Compound; System; Theory; Remark; Thermochemical threshold E_th(0 K) [eV]
the gas-phase dissociative electron attachment e⁻ + Mg(OMe)2 → Mg(OMe) + OCH3⁻; -; B2GP-PLYP-D3(BJ)//ωB97X-D3(BJ); not checked against measurements; 2.54
the gas-phase dissociative ionization e⁻ + AlHEt → AlH⁺ + C2H5 + 2 e⁻; -; PBE0-D3(BJ)//ωB97X-D3(BJ); not checked against measurements; 9.93
gas-phase dissociative ionization e⁻ + Ti(MeCp)I3 → Ti(MeCp)I2 + I⁺ + 2 e⁻; -; B2GP-PLYP-D3(BJ)//ωB97X-D3(BJ); "not checked against measurements; includes a large, rough spin-orbit shift"; 13.08
gas-phase dissociative ionization e⁻ + Mg(NEtMe)(OH) → Mg(OH) + NEtMe⁺ (rearranged) + 2 e⁻; -; ωB97M-V//ωB97X-D3(BJ); not checked against measurements; 8.15
gas-phase dissociative ionization e⁻ + InCl3(py) → InCl3 + pyridine⁺ + 2 e⁻; py: pyridine; ωB97M-V//ωB97X-D3(BJ); not checked against measurements; 10.53
gas-phase dissociative electron attachment e⁻ + GeH(NMe2)2 → GeH(NMe2)⁻ + NMe2; -; r2SCAN-D4//ωB97X-D3(BJ); not checked against measurements; 0.86
appearance of H⁺ from gaseous AsH(NH2) under electron impact (co-products: As(NH2) + 2 e⁻); -; B2GP-PLYP-D3(BJ)//ωB97X-D3(BJ); "not checked against measurements; a ground state's spin is unsure"; 16.39
appearance of I⁺ from gaseous TiCl2I under electron impact (co-products: TiCl2 + 2 e⁻); -; CCSD(T)//ωB97X-D3(BJ); "not checked against measurements; includes a large, rough spin-orbit shift"; 13.30
the gas-phase dissociative ionization e⁻ + Al(MeCp)Me → Al(MeCp) + CH3⁺ + 2 e⁻; -; B2GP-PLYP-D3(BJ)//ωB97X-D3(BJ); not checked against measurements; 10.78
the gas-phase dissociative ionization e⁻ + thd → (CH3)3CCCHC(O)C(CH3)3⁺ + O + 2 e⁻; parent molecule: the neutral radical of the 2,2,6,6-tetramethyl-3,5-heptanedionato ligand; B2GP-PLYP-D3(BJ)//ωB97X-D3(BJ); not checked against measurements; 12.09
appearance of Cl⁺ from gaseous SnCl3(O2CH) under electron impact (co-products: SnCl2(O2CH) + 2 e⁻); -; ωB97M-V//ωB97X-D3(BJ); not checked against measurements; 16.49
gas-phase dissociative electron attachment e⁻ + Hf(OMe)4(AsH3) → Hf(OMe)3(AsH3) + OCH3⁻; -; ωB97M-V//ωB97X-D3(BJ); not checked against measurements; 3.62
gas-phase ion-pair formation e⁻ + TaCl3(OEt) → TaCl2(OEt)⁺ + Cl⁻ + e⁻; -; PBE0-D3(BJ)//ωB97X-D3(BJ); not checked against measurements; 7.55
the gas-phase dissociative electron attachment e⁻ + GaMe3(NH3) → GaMe3⁻ + NH3; -; B2GP-PLYP-D3(BJ)//ωB97X-D3(BJ); not checked against measurements; 0.87
reaction NbOBr3(g) + e⁻ → NbOBr2⁺(g) + Br⁻(g) + e⁻; -; CCSD(T)//ωB97X-D3(BJ); "not checked against measurements; some of this molecule's thresholds have a large triples correction"; 9.00
gas-phase ion-pair formation e⁻ + Al(nPr)Cl → AlCl⁻ + nPr⁺ (rearranged) + e⁻; -; r2SCAN-D4//ωB97X-D3(BJ); not checked against measurements; 8.32
H atom elimination from CHFClI upon gas-phase electron capture to leave the CFClI⁻ anion; -; r2SCAN-D4//ωB97X-D3(BJ); not checked against measurements; 1.55
the gas-phase dissociative electron attachment e⁻ + MoClI → MoCl + I⁻; -; CCSD(T)//ωB97X-D3(BJ); not checked against measurements; -0.31
gas-phase dissociative electron attachment e⁻ + SnMe2Br2 → SnMe2Br + Br⁻; -; CCSD(T)//ωB97X-D3(BJ); not checked against measurements; 0.22
reaction MoHF(g) + e⁻ → MoH⁺(g) + F⁻(g) + e⁻; -; CCSD(T)//ωB97X-D3(BJ); not checked against measurements; 9.31
appearance of Br⁺ from gaseous GeF3Br under electron impact (co-products: GeF3 + 2 e⁻); -; r2SCAN-D4//ωB97X-D3(BJ); not checked against measurements; 15.18
the gas-phase dissociative ionization e⁻ + Sn(CF3) → Sn⁺ + CF3 + 2 e⁻; -; B2GP-PLYP-D3(BJ)//ωB97X-D3(BJ); not checked against measurements; 9.33
TiF3⁻ formation through loss of neutral NH3 in DEA to gaseous TiF3(NH3); -; B2GP-PLYP-D3(BJ)//ωB97X-D3(BJ); not checked against measurements; 0.12
the gas-phase ion-pair formation e⁻ + H2O → OH⁻ + H⁺ + e⁻; -; ωB97M-V//ωB97X-D3(BJ); not checked against measurements; 16.74
the gas-phase dissociative ionization e⁻ + SnMe(NMe2)2 → Sn(NMe2)2 + CH3⁺ + 2 e⁻; -; B2GP-PLYP-D3(BJ)//ωB97X-D3(BJ); not checked against measurements; 10.60
the gas-phase ion-pair formation e⁻ + MnO2 → MnO⁺ + O⁻ + e⁻; -; ωB97M-V//ωB97X-D3(BJ); "not checked against measurements; unsure, as CCSD(T) disagrees; spin-contaminated"; 10.88
gas-phase ion-pair formation e⁻ + 4-MeOC6H4NH2 → C6H6NO⁺ (SMILES Nc1ccc([O])cc1) + CH3⁻ + e⁻; parent molecule: 4-methoxyaniline; PBE0-D3(BJ)//ωB97X-D3(BJ); not checked against measurements; 9.57
fragmentation of gaseous GeF(OH) into GeF and OH⁻ upon electron capture; -; ωB97M-V//ωB97X-D3(BJ); not checked against measurements; 2.90
reaction ZnF(OH)(g) + e⁻ → Zn(OH)⁺(g) + F⁻(g) + e⁻; -; ωB97M-V//ωB97X-D3(BJ); not checked against measurements; 10.56
electron-impact dissociative attachment of RhOI2 gas forming RhI2 and O⁻; -; r2SCAN-D4//ωB97X-D3(BJ); "not checked against measurements; a ground state's spin is unsure"; 2.67
dissociative electron capture by ScF to give Sc + F⁻ in the gas phase; -; PBE0-D3(BJ)//ωB97X-D3(BJ); not checked against measurements; 2.93
ionizing electron–C5F10O collision yielding a CF3C(O)C(CF3)2 cation made of loosely bound fragments, neutral F and 2 free electrons in the gas phase; parent molecule: perfluoro(3-methyl-2-butanone); PBE0-D3(BJ)//ωB97X-D3(BJ); -; 12.03